Computed values

r²SCAN shifted to the HSE06 gap run on NaRaSc(BO3)2 [R-3] finished: direct absorption edge (α = 1 μm⁻¹) = 6.22 eV, calculated blueshift of the absorption onset from the bandgap = 0.87 eV, direct absorption edge (α = 10 μm⁻¹) = 6.56 eV, α_dir(589 nm) = 0.00 per μm, limiting efficiency of a 0.5-micrometre-thick solar cell based on the direct absorption spectrum = 0.0 %
r²SCAN+rVV10 shifted to the HSE06 gap run on C19H15NO4 [P-1] finished: direct absorption edge (α = 1 μm⁻¹) = 3.69 eV, calculated blueshift of the absorption onset from the bandgap = 0.01 eV, direct absorption edge (α = 10 μm⁻¹) = 4.16 eV, α_dir(589 nm) = 0.00 per μm, limiting efficiency of a 0.5-micrometre-thick solar cell based on the direct absorption spectrum = 0.6 %